First-principles data

[MACE-MPA-0 (machine-learned potential)] BaSrB₂Se₅ in P1, No. 1: bulk elastic modulus = 18 GPa
[HSE] Pb₂CuS₃ in Immm, No. 71: bulk elastic modulus = 57 GPa